Calculated properties

Task: estimate the MACE-MPA-0 (machine-learned potential) result for PRhS in No. 198.
Answer: ΔE_f -0.7 eV/atom

Task: estimate the DFT (LDA) result for Au2MgSi2Zr in No. 187 (remark: doubtful: it includes the strain energy of another functional's geometry).
Answer: ΔE_f -0.6 eV/atom

Q: What does DFT-PBEsol give for KPSSe in No. 9?
A: The ΔE_f is -0.6 eV/atom.

Q: What does DFT-PBEsol give for MgPb2S2Se in Immm?
A: The ΔE_f is -0.8 eV/atom.

In the lab, O3Ti2 (R-3c) shows a formation enthalpy of -1520.8 kJ/mol (298 K).
Q: What does DFT-PBEsol give for corundum-type O3Ti2?
A: The ΔE_f is -3.0 eV/atom.

Q: What does DFT (LDA) give for LaNi2Ga2 in I4/mmm (remark: doubtful: it includes the strain energy of another functional's geometry)?
A: The ΔE_f is -0.5 eV/atom.

Q: What does DFT-HSE06 give for Cu4PbSnTe6 in No. 8?
A: The ΔE_f is -0.2 eV/atom.

Task: estimate the DFT-HSE06 result for AuBaScTe3 in No. 63.
Answer: ΔE_f -1.3 eV/atom